compound	space group	case	functional	remark	result
Cd2ScBiO6	R3	-	r²SCAN0	-	computed minimum direct energy gap 3.758 eV
LaH2Br	R-3m	-	rev-vdW-DF2	-	m_e* 2.90 m₀
NiAs-type niobium monosulfide	P6_3/mmc	started as NiAs type	RPA@r²SCAN	-	E_form -1.16 eV/atom
CuBa2Ge2O7	P-42_1m	-	r2SCAN meta-GGA	-	E_form -2.22 eV/atom
PdTa2S6	C2/m	-	HSE06+D3(BJ)	doubtful	computed minimum direct energy gap 0.621 eV
SbF3	P63/mmc	-	DFT (PBEsol)	-	median ħω of optical transitions 6.415 eV
Pt3OsY2Si4	P-4m2	+2.4% biaxial strain in the (001) plane	HSE06 hybrid DFT	-	computed band gap E_g 0.00 eV
PtZr2Si2	Immm	-	r2SCAN meta-GGA	-	atomic volume 16.9 Å3/atom